{"compound": "Sb2 Se2 Te1", "space_group": "R3m, No. 160", "system": "+2% biaxial strain in the (0001) plane", "method": "PBE+D3(BJ)", "strain energy [meV atom⁻¹]": 5.567, "average in-plane normal stress (+ tensile, − compressive) [GPa]": 1.587}
{"compound": "Nb1 O8 Ta2 W1", "space_group": "Imm2, No. 44", "method": "GGA-PBEsol", "ΔH_f [eV atom⁻¹]": -2.46}
{"compound": "Au4 Zn1", "space_group": "R-3m, No. 166", "system": "-1.2% biaxial strain in the (0001) plane", "method": "GGA-PBE", "remark": "doubtful", "electronic DOS in a window of about ±0.2 eV centered on the Fermi energy [states/eV per atom]": 0.286, "strain energy [meV atom⁻¹]": 2.834}
{"compound": "ZrPtSi2", "space_group": "Pmn21", "system": "-2.4% biaxial strain in the (010) plane", "method": "PET-OMat-S (machine-learned potential)", "mean atomic volume [Å³/atom]": 15.6}